First-principles data

| Crystal | Case | Functional | Remark | Standard deviation of per-atom O 1s binding-energy shifts in the initial-state approximation [eV] | Most negative initial-state O 1s XPS chemical shift from the mean binding energy [eV] | ΔBE_max(O 1s) (initial-state approximation, referenced to the site average) [eV] |
|---|---|---|---|---|---|---|
| amorphous In-Zn oxide (In:Zn = 2:1) | 96 O atoms, defect-free, quenched sample 4 | r²SCAN | not checked against measurements; a learned potential made the glass | 0.29 | -0.79 | 0.60 |
| amorphous indium-zinc oxide (1:5 In:Zn) | 78 O atoms, no defects, quench #5 | r²SCAN | not checked against measurements; a learned potential made the glass | 0.26 | -0.56 | 0.90 |
| a-In–Ga–Zn–O with cation ratio In:Ga:Zn = 1:3:6 | 84 O atoms, no defects, quench #5 | r²SCAN | not checked against measurements; a learned potential made the glass | 0.36 | -0.82 | 1.12 |